Calculated properties

At the r2SCAN level, BiInPd2 (Pmn2_1) shows a mass density of 11.09 g/cm^3, a mean distance to the closest neighbouring atom of 2.775 angstrom, a unit-cell parameter a of 4.373 angstrom, a b-axis lattice constant of 6.432 angstrom, a unit cell dimension c of 5.713 angstrom and a Bi-site bond length averaged over the 6 nearest neighbours of 2.926 angstrom. At the PBE level, L12 Ir3Sc shows a mass density of 16.87 g/cm^3, a mean distance to the closest neighbouring atom of 2.786 angstrom, a unit-cell parameter a of 3.940 angstrom and an Ir-site bond length averaged over the 12 nearest neighbours of 2.786 angstrom.